DFT (r2SCAN) gives YNiGa2 (Cmcm) an electrical resistivity at 300 K of 23 μΩ cm.
DFT (PBEsol) predicts that TlEuS2 (R-3m) has an electrical resistivity at 300 K of 90 μΩ cm.
PBEsol + spin-orbit coupling gives WSi (P4/nmm) an electrical resistivity at 300 K of 17 μΩ cm.
DFT (r2SCAN) gives Sc3TlB (Pm-3m) an electrical resistivity at 300 K of 81 μΩ cm.